DFT results

zinc-blende GaAs, Cd substituting for Ga, charge -1
functional: PBEsol
isotropic on-site force constant of Cd: 7.4 eV/Å²

beta-SiC, Cd substituting for C, charge +1, 3 unpaired electrons
functional: HSE06
remark: its small supercell probably lowers the symmetry; from a small supercell, whose images affect the defect strongly
isotropic on-site force constant of Cd: 16.6 eV/Å²